- BaCaMg4Sb4 (Cmmm): LDA calculated minimum vertical band gap 0.392 eV